{"compound": "rhombohedral Cs₃Sc₃SnS₈", "space_group": "R3̄m, No. 166", "method": "r2SCAN+rVV10", "energy spacing of the two uppermost valence bands [eV]": 0.00}
{"compound": "hexagonal La₂Co₁₂P₇", "space_group": "P6̄, No. 174", "method": "DFT (r2SCAN)", "net magnetization [μB per atom]": 0.45}
{"compound": "tetragonal Ti₄CrRu₃", "space_group": "P4/mmm, No. 123", "method": "DFT (r2SCAN)", "formation energy [eV atom⁻¹]": -0.62}
{"compound": "monoclinic PdPt₃B₂", "space_group": "Pm, No. 6", "method": "DFT (r2SCAN)", "L*": 75, "a* value": -1, "CIE 1976 b* coordinate": 2, "C*_ab": 2}